DFT results

[Boltzmann equation in the hybrid HSE06] delafossite CuInO2 (R-3m), temperature: 300, grain: 50: mean phonon thermal conductivity at 300 K from Boltzmann transport with the HSE06 hybrid functional = 31.99 W m-1 K-1, lowest principal lattice thermal conductivity (LTC) at 300 K from an HSE06 phonon BTE calculation = 26.95 W m-1 K-1, lattice thermal conductivity anisotropy ratio κ_max/κ_min at 300 K (BTE, HSE06) = 1.56, phonon ⟨Γ/ω⟩ at 300 K (HSE06, BTE) = 1.10 %, ratio of coherences' conductivity κ_C to total lattice thermal conductivity at 300 K (Boltzmann equation, HSE06) = 0.00 %, κ_l,avg (HSE06, T = 300 K, grain size 50 nm) = 10.3 W m-1 K-1
[PBEsol] MgZr2H6 (R-3m, rhombohedral): G = 61 GPa, elastic modulus = 153 GPa
[r2SCAN] GaTaO4 (Pnc2, orthorhombic): κ_ph,a (300 K, r2SCAN BTE) = 7.45 W m-1 K-1, κ_L along b at 300 K (r2SCAN, phonon BTE) = 7.59 W m-1 K-1, c-axis κ_lat at 300 K from first-principles Boltzmann transport (r²SCAN) = 5.06 W m-1 K-1, Λ_50 at 300 K (phonon BTE, r2SCAN) = 40.4 nm, mean κ_lat at 300 K with no phonon–isotope scattering (r2SCAN phonon BTE) = 6.72 W m-1 K-1, four-phonon scattering rate of heat-carrying phonons normalized to their total rate at 300 K (Boltzmann equation, r2SCAN functional) = 5.0 %
[r2SCAN] Ba2Pb (11-24) surface (P63/mmc, hexagonal): specific surface energy = 0.5 J m-2
[r2SCAN] Y4NbN5 (3 1 -2) surface (C2/m, monoclinic): work function = 1.8 eV
[r2SCAN] TiWRe2 (01-12) surface (R-3m, rhombohedral): specific surface energy = 3.6 J m-2
[Boltzmann equation in PET-MAD, on a structure that the potential relaxed and DFT didn't] Hf2N2S (P-3m1, trigonal), temperature: 300: fractional contribution of the wave-like channel to κ_ph at T = 300 K from the BTE using a machine-learning potential (MLP) = 0.79 %, 4-phonon scattering normalised by total scattering for heat-transporting modes at 300 K (phonon Boltzmann equation, MLFF) = 3.9 %, phonon mean-free-path at a normalised accumulated thermal conductivity of 0.5 at 300 K (Peierls–Boltzmann equation, ML interatomic potential) = 30.0 nm, κ_lat (a axis, 300 K, MLIP-BTE) = 14.06 W m-1 K-1, κ_L along b at 300 K (BTE, MLIP) = 14.06 W m-1 K-1, lattice thermal conductivity along the c axis at 300 K (BTE, MLIP) = 8.02 W m-1 K-1
[r2SCAN+rVV10] Ta3Ir4In2Sb3 (P-43m), (211) surface (remark: may be polar): specific surface energy = 2.1 J m-2
[r2SCAN] Sc2Nb2C3 (P4/mmm): V/N = 13 Å^3/atom
[r2SCAN+rVV10] In2SbTe (R-3m, rhombohedral): middle principal plasma frequency normalised by the highest = 1, flat-surface absorptance averaged over the solar spectrum = 41 %, daylight transmittance at a film thickness of 10 nm = 11 %, −ε_1/ε_2 at 532 nm = 0.21, reflectance R at λ = 532 nm = 67 %, difference in %R between polarizations (λ = 532 nm) = 0 points
[r2SCAN] PdPtS2 (I4122, tetragonal), temperature: 300: c-axis κ_lat at 300 K from first-principles Boltzmann transport (r²SCAN) = 37.18 W m-1 K-1, relative increase in r²SCAN κ_lat at T = 300 K on removing phonon-isotope scattering = 6.1 %
[a photodiode's simulation (drift-diffusion, with HSE06's gap and AMSET on r2SCAN's bands)] ZnBeO2 (I-42d), wavelength: 193, thickness: 1200, diameter: 40, bias: 3, gap: HSE06, bands: semilocal: bandwidth (BW) as a photodiode = 20.20 GHz, quantum efficiency under 193 nm illumination = 100 %, bandwidth-efficiency product (BEP) = 20.20 GHz, saturation current density J_sat = 2003.4 A/cm²
[a learned potential, on a structure that the potential relaxed and DFT didn't] SrBe3Si (I4mm, tetragonal): V_MLIP (MLIP-relaxed geometry, not DFT-relaxed) = 15.43 Å^3/atom, MLIP formation energy (MLIP-relaxed structure, no DFT relaxation) = 0.043 eV per atom, ΔE_MLIP vs. competing phases (MLIP-relaxed, not DFT-relaxed) = 261 meV atom⁻¹
[r2SCAN] Ca3LaIr (P4/mmm): formation energy from the elements = -0.3 eV per atom
[r2SCAN, for the best-conducting or the mean polarisation] Hf3ZrO (Cm, monoclinic) (remark: above a zero of ε1 at 0.24 eV that is too damped to count): energy of the lowest-lying plasmon mode for the most conducting or the mean polarization = 15.41 eV
[r2SCAN] α-Y2TiO5, temperature: 300: c-axis κ_lat at 300 K from first-principles Boltzmann transport (r²SCAN) = 6.47 W m-1 K-1
[r2SCAN] BaZnF4 (P21/c, monoclinic): magnetization M = 0.0 μB per atom
[r2SCAN+rVV10] HfSnS3 (P21/c, monoclinic): G = 32 GPa, elastic modulus = 77 GPa
[r2SCAN] ZrMo2N4 (3 1 0) surface (Cc, monoclinic) (remark: may be polar): specific surface energy = 2.5 J m-2
[r2SCAN] CoSn-type NiIn: magnetization M = 0.0 μB per atom
[r2SCAN] Co2Ni2ZnSi5 (P-3m1, trigonal), spin-orbit: if heavy: logarithmic moment ω_log of the Eliashberg spectral function at the r2SCAN level, after any spin-orbit correction = 25.1 meV, electron–phonon coupling constant times mean square phonon energy (r2SCAN, including any spin–orbit correction) = 187 meV²
[r2SCAN] MgPdSn (F-43m, cubic): formation energy from the elements = -0.6 eV per atom
[r2SCAN] ScZr5Be2B10 (Amm2, orthorhombic): ρλ product = 17.1 10⁻¹⁶ Ω m², (ρλ)_min (best transport axis) = 13.9 10⁻¹⁶ Ω m², (ρλ)_max (worst axis) = 29.5 10⁻¹⁶ Ω m², degree of current spin polarization (negative when minority-spin dominated) = 0.00 %
[r2SCAN] Sr4Ti3TaO12 (Im-3m, cubic): magnetization M = 0.0 μB per atom
[Boltzmann transport at a constant relaxation time (r2SCAN's bands fitted to HSE06's, with spin-orbit coupling)] CaPb4Se5 (I4/m), temperature: 600, bands: hse06, doping: 19: n-type Seebeck coefficient S (10¹⁹ cm⁻³, 600 K, CRTA) = -333 uV/K, conductivity mass of electrons (n = 10¹⁹ cm⁻³, T = 600 K) = 0.24 m0, electron Fermi-surface complexity factor (carrier density 10¹⁹ cm⁻³, T = 600 K) = 4.7, n-type PF_max (600 K, τ = 10 fs) = 25.4 μW/(cm K²), best-axis power factor S²σ at optimal electron doping at 600 K for a relaxation time of 10 fs = 40.2 μW/(cm K²), ratio of the maximum n-type power factor along the best axis to the worst-axis power factor at the same carrier concentration and 600 K = 2.2
[r2SCAN] SrAl12O19 (P63mc): formation energy from the elements = -3.3 eV per atom
[optB86b-vdW] Ba8CuZnGa2N8 (C2/m, monoclinic): formation energy from the elements = -0.6 eV per atom
[HSE06] Tl2Ta4O11 (C2/c, monoclinic): computed direct band gap = 3.36 eV
[r2SCAN] LiBaYCd3Sb4 (P21/m, monoclinic): V/N = 30 Å^3/atom
[HSE06] PHF4 (Cmcm): computed direct band gap = 10.03 eV
[Boltzmann equation in r2SCAN, with Ba's mass set to 87.6] BaPb3Dy2Ta2O12 (P21), temperature: 300, mass of: Ba, mass: 87.6: off-diagonal share of the phonon thermal conductivity at 300 K from r2SCAN Boltzmann transport with one atomic species assigned a different mass = 56.15 %, four-phonon contribution to the total scattering rate of heat-carrying phonons at 300 K with one element's mass modified (BTE, r2SCAN) = 16.9 %, phonon mean free path at 50% cumulative lattice thermal conductivity at 300 K (BTE, r2SCAN, one element's mass changed) = 12.9 nm, κ_L along a at 300 K (BTE, r2SCAN, one element's mass modified) = 1.08 W m-1 K-1, r2SCAN lattice thermal conductivity κ_lat in the b direction at 300 K from the Boltzmann transport equation with one element's mass altered = 0.97 W m-1 K-1, κ_ph ∥ c (300 K, phonon BTE, DFT-r2SCAN, modified mass for one element) = 1.15 W m-1 K-1
[r2SCAN+rVV10] Sr3NbO5 (2 1 0) surface (P4/mmm, tetragonal): specific surface energy = 1.1 J m-2